transition-state theory on HSE06-D3(BJ)//r²SCAN+rVV10 run on a-Al₂O₃ slab with 7.2 surface OH per nm², reaction MoCl5 → MoCl4* + Cl* at a full inhibitor layer of ethanol (bound by EtOH + OH* → C2H5O* + H2O; 5.4 per nm²), 1.11 nm² supercell, gas pressure 10 Pa (remark: not checked against measurements; from a constrained structure, not a true saddle; one patch of a glass that a learned potential made; the product can fall back, so it assumes a further step that takes 1 s; the slab has a lower form; the top may be a constrained point on the way into the layer; with estimated vibrations) finished: log10(r_net / s⁻¹) per site at 250 °C, competing reactions neglected = -15.7, log10(r_net / s⁻¹) per site at 400 °C, competing reactions neglected = -15.3, log10(r_net / s⁻¹) per site at 550 °C, competing reactions neglected = -15.0
transition-state theory on optB88-vdW//r²SCAN+rVV10 run on methylated amorphous SiO2 (a model of SiOCH), with 2.8 Si-CH3 and 1.4 OH per nm², reaction OH* + CF3C2H4SH → C3H4F3S* + H2O, 1.45 nm² cell, gas at 10 Pa (remark: r2SCAN+rVV10 missed its lab check on sticking probabilities; one patch of a glass that a learned potential made; the slab may have a lower form) finished: log10(r_net / s⁻¹) per site at 150 °C, competing reactions neglected = -12.1, log10(r_net / s⁻¹) per site at 250 °C, competing reactions neglected = -10.1, log10(r_net / s⁻¹) per site at 350 °C, competing reactions neglected = -8.7, log10(r_net / s⁻¹) per site at 450 °C, competing reactions neglected = -7.7